rev-vdW-DF2 gives AlBN₂ [Amm2] (at 1 GPa) (remark: doubtful) a mean electron effective mass of 0.51 m_e. r²SCAN gives Cu₃NbS₄ [P-43m] (on the lattice of Cu3VS4) a mean electron effective mass of 1.16 m_e. LDA predicts that YSc₂AlN₄ [Cm] (+1.5% biaxial strain in the (100) plane, other dimensions held) has a mean electron effective mass of 0.27 m_e. PBE predicts that CrMo₃O₁₂ [Pm] has a mean electron effective mass of 1.63 m_e. PBE predicts that Li₄TeO₅ [P-1] (-4.5% biaxial strain in the (010) plane, other dimensions held) has a mean electron effective mass of 0.74 m_e. PBE predicts that Ba₄Nb₂O₉ [P-3m1] has a mean electron effective mass of 0.79 m_e. PBE+D3 gives BeS₂ [Cccm] (+4.5% biaxial strain in the (001) plane, other dimensions held) a mean electron effective mass of 0.28 m_e. PBE predicts that Pb5Zr3Hf2O15 [R3m] has a mean electron effective mass of 0.37 m_e. PBE gives GeTiO4 [P-421m] (+1.6% biaxial strain in the (001) plane) a mean electron effective mass of 1.45 m_e. SCAN gives CSi₃O₈ [P3m1] a mean electron effective mass of 0.59 m_e. MS2 predicts that Ba₂LaAg₅S₆ [C2/m] has a mean electron effective mass of 0.57 m_e. LDA predicts that BaSrHfSnO6 [Pmmm] (+0.8% uniaxial strain along [010]) has a mean electron effective mass of 0.35 m_e.